{"formula": "Sc2CoRh3Sn2", "sg": "Fmmm", "xc": "DFT-PBEsol", "polycrystalline P-wave velocity [km/s]": 5.213, "v_t (polycrystal) [km/s]": 2.587, "Debye temperature Θ_D from the average sound velocity [K]": 344.5}